DFT results

Within PBEsol, the band of the O-H stretch of hydrogen-bonded OH bonded to Ge (mixed with the O-H stretch of hydrogen-bonded OH bonded to Si; the lower in wavenumber of 2 such; one mode per cell) at the reacting site before the step Ge-O-H* + HfCl4 → Ge-O-HfCl3* + HCl (earlier: GeCl4 binds at O-H and loses Cl as HCl, then H2O replaces the grafted group's Cl with OH, releasing HCl (three times)) on α-cristobalite SiO2(101) with 4.9 single silanols per nm² (1.6 nm² cell) is found to have a mean length of the bonds involved in the stretch of 1.009 Å. The band of the Rh-C stretch of CH3 bonded to Al and Rh (one mode per cell) at the reacting site before the step Cl* + AlMe2* → AlMe2Cl (earlier: AlMe2Cl monomer dissociates at its bond to Cl) on bare Rh(111) (1.0 nm² cell) was studied in r²SCAN+rVV10, where its mean length of the bonds involved in the stretch equals 2.150 Å and its longitudinal interatomic force constant (Cartesian IFC) of the bond equals 5.6 eV/Å². Within rev-vdW-DF2, the band of the Ge-H stretch of GeH bonded to three Ge (one mode per cell) at the reacting site after the step SiH3CH3(g) → SiH2CH3* + H* (at the two atoms of one dimer (bare Ge and bare Ge)) on clean Ge(001)-(2×1) surface (2.6 nm² cell) (remark: the product may have lower forms) is found to have a mean length of the bonds involved in the stretch of 1.563 Å. Within PBEsol, the band of the antisymmetric Pt-O stretch of O bonded to three Pt (2 modes per cell) at the reacting site after the step MoO2Cl2 → MoOCl2* + O* on bare Pt(111) surface (1.1 nm² cell) (remark: the product may have lower forms) is found to have a mean length of the bonds involved in the stretch of 2.033 Å. Within r²SCAN+rVV10, the band of the Si-N stretch of NH2 bonded to Hf and Si (one mode per cell) at the reacting site after the step N-Hf(NH2)(NMe2)2* + NH3 → N-Hf(NH2)2(NMe2)* + HNMe2 (earlier: Hf(NMe2)4 binds at N-H and loses NMe2 as HNMe2, then NH3 replaces the grafted group's NMe2 with NH2, releasing HNMe2) on (0001) face of beta-Si₃N₄ carrying 6.0 NH₂ sites and 6.0 NH sites per nm² (1.5 nm² cell) (remark: the product may have lower forms) is found to have a mean length of the bonds involved in the stretch of 1.757 Å, a longitudinal interatomic force constant (Cartesian IFC) of the bond of 17.1 eV/Å² and a portion of the band attributable to the stated motion of 78 %. The band of the symmetric Hf-O stretch of O bonded to C and Hf (mixed with the motion of the slab's own bonds; one mode per cell) at the reacting site after the step O-H* + Hf(OMe)4 → O-Hf(OMe)3* + MeOH on OH-terminated α-Al₂O₃(0001) with 15.3 bridging OH nm⁻² (1.4 nm² cell) was studied in rev-vdW-DF2 (remark: the product may have lower forms), where its mean length of the bonds involved in the stretch equals 2.019 Å. The band of the C-H stretch of CH bonded to two C (2 modes per cell) at the reacting site after the step Si-H* + Ir(acac)3 → Si-Ir(acac)2* + Hacac on H/Si(100)-(2×1) at 1 ML coverage (one H on each dimerized Si) (1.2 nm² cell) was studied in r²SCAN+rVV10 (remark: the product may have lower forms), where its mean length of the bonds involved in the stretch equals 1.083 Å and its longitudinal interatomic force constant (Cartesian IFC) of the bond equals 32.5 eV/Å². The band of the O-H stretch of OH bonded to three Mo (one mode per cell) at the reacting site after the step H2O → OH* + H* (H2O dissociates at a bond to H) on bare Mo(110) surface (1.1 nm² cell) was studied in r²SCAN+rVV10 (remark: the product may have lower forms), where its mean length of the bonds involved in the stretch equals 0.964 Å and its longitudinal interatomic force constant (Cartesian IFC) of the bond equals 48.6 eV/Å². Within PBEsol, the band of the O-H stretch of weakly hydrogen-bonded OH bonded to Ga (one mode per cell) at the reacting site before the step O-SiH2(NHtBu)* + H2O → O-SiH2(OH)* + tBuNH2 (earlier: SiH2(NHtBu)2 binds at O-H and loses NHtBu as tBuNH2) on a-InGaZnO₄ terminated by OH at an areal density of 6.9 nm⁻² (1.2 nm² cell) (remark: one small patch, and a learned potential made the glass) is found to have a mean length of the bonds involved in the stretch of 0.973 Å. The band of the Mo-C stretch of C bonded to Mo and O (one mode per cell) at the reacting site after the step Mo(CO)6 → Mo(CO)5* + CO* on bare Cu(111) surface (0.9 nm² cell) was studied in PBEsol (remark: the product may have lower forms), where its mean length of the bonds involved in the stretch equals 2.030 Å. The band of the Ru-C stretch of C bonded to O and Ru (one mode per cell) at the reacting site after the step CoCp(CO)2 → Co(C5H5)(CO)* + CO* on bare Ru(0001) (1.0 nm² cell) was studied in PBEsol (remark: the product may have lower forms), where its mean length of the bonds involved in the stretch equals 1.869 Å. Within rev-vdW-DF2, the band of the symmetric Hf-F stretch of F bonded to two Hf (one mode per cell) on amorphous HfO₂ with 6.7 F atoms/nm² (1.2 nm² cell) (remark: one small patch, and a learned potential made the glass) is found to have a mean length of the bonds involved in the stretch of 2.125 Å. The band of the antisymmetric Ti-N stretch of N bonded to Hf and five Ti (one mode per cell) at the reacting site after the step HfCl4 → HfCl3* + Cl* on uncovered TiN(100) (1.2 nm² cell) was studied in PBEsol (remark: the product may have lower forms), where its mean length of the bonds involved in the stretch equals 2.218 Å. The band of the O-H stretch of hydrogen-bonded OH bonded to Hf and two La (one mode per cell) at the reacting site before the step O-H* + O-HfCl3* → (O)2HfCl2* + HCl (earlier: HfCl4 binds at O-H and loses Cl as HCl) on (0001)-oriented hexagonal La₂O₃ with a hydroxylated surface (OH coverage: 10.0 nm⁻²) (1.2 nm² cell) was studied in rev-vdW-DF2 (remark: one of several forms of this termination), where its mean length of the bonds involved in the stretch equals 0.986 Å.